r2SCAN run on a C vacancy near the interface of SiO2 on 4H-SiC(1-100), 3.7 Å into the 4H-SiC from interface 1, at a site bonded to 4 Si (remark: one site in one model; shallow levels aren't counted) finished: stable charge with the Fermi level at the VBM of 4H-SiC = 2 e, stable charge with the Fermi level at the CBM of 4H-SiC = -2 e